Calculated properties

When the gas-phase dissociative electron attachment e⁻ + Si(NMe2)(OH) → Si(NMe2)⁻ + OH is calculated with CCSD(T)//ωB97X-D3(BJ) (remark: not checked against measurements; a ground state's spin is unsure), the thermochemical threshold E<sub>th</sub>(0 K) is 5.00 eV.

When the process SnH<sub>2</sub>I(g) + e⁻ → SnHI(g) + H⁺(g) + 2e⁻ is calculated with ωB97M-V//ωB97X-D3(BJ) (remark: not checked against measurements), the thermochemical threshold E<sub>th</sub>(0 K) is 15.09 eV.